At the r2SCAN meta-GGA level, the (110) surface of ZnGaAlTe4 (I-4) (remark: may be polar) shows an E_surf of 0.46 J/m2.

At the r2SCAN meta-GGA level, the (110) surface of lithium aluminum disulfide (I-42d) shows an E_surf of 0.69 J/m2.

At the r2SCAN+rVV10 level, the (01-11) surface of BaSrAu2Bi2 (P-3m1) shows an E_surf of 0.70 J/m2.

According to r2SCAN meta-GGA, the (22-1) surface of Ca3La4O9 (Cc) (remark: may be polar) has an E_surf of 1.10 J/m2.

At the r2SCAN meta-GGA level, the (11-2) surface of Cu16Cd8Si7CSe24S8 (Cm) shows an E_surf of 0.44 J/m2.

According to r2SCAN+rVV10, the (112) surface of Pd4Cu3Sb (P4/mmm) has an E_surf of 1.58 J/m2.

According to r2SCAN meta-GGA, the (001) surface of ScHf3Si4 (Pmm2) has an E_surf of 1.82 J/m2.

According to r2SCAN+rVV10, the (012) surface of Sc2NiSi (P21/m) (spin-paired calculation) has an E_surf of 1.56 J/m2.

At the r2SCAN meta-GGA level, the (211) surface of ruthenium(VIII) oxide (P-43n) shows an E_surf of 0.07 J/m2.

According to r2SCAN+rVV10, the (112) surface of BeSnSb2 (I-42d) (remark: may be polar) has an E_surf of 0.78 J/m2.

According to r2SCAN meta-GGA, the (111) surface of CaZn15Si8O40 (P1) (remark: may be polar) has an E_surf of 1.03 J/m2.

At the r2SCAN meta-GGA level, the (111) surface of MgAg2Au (I4/mmm) shows an E_surf of 1.04 J/m2.

According to r2SCAN meta-GGA, the (11-20) surface of PdAl4Si (R-3m) has an E_surf of 1.10 J/m2.

According to r2SCAN+rVV10, the (100) surface of pyrite-type RuS2 (Pa-3) has an E_surf of 1.54 J/m2.

According to r2SCAN meta-GGA, the (0001) surface of Ru2Ir5 (R-3m) (another termination) has an E_surf of 2.32 J/m2.

According to r2SCAN meta-GGA, the (11-23) surface of Ta2V3Os (P63/mmc) has an E_surf of 3.35 J/m2.